Cs<sub>2</sub>Mo<sub>3</sub>O<sub>9</sub>(TeO<sub>3</sub>) (space group P6<sub>3</sub>) by r2SCAN => ion-clamped dielectric constant 4.12, minimum optical phonon frequency at q = 0 28 cm-1, top of the phonon spectrum at Γ with the LO–TO correction applied 947 cm-1, mean polar phonon frequency 96 cm-1
K2LiNbO4 (space group Amm2) by r2SCAN => ion-clamped dielectric constant 3.53, minimum optical phonon frequency at q = 0 140 cm-1, top of the phonon spectrum at Γ with the LO–TO correction applied 925 cm-1, mean polar phonon frequency 214 cm-1
ZnIBr<sub>3</sub> (space group Fddd) by r2SCAN => ion-clamped dielectric constant 4.20
SrIF (space group P63/mmc) by r2SCAN => ion-clamped dielectric constant 3.40, wavenumber of the softest optical phonon 55 cm-1, highest phonon frequency 318 cm-1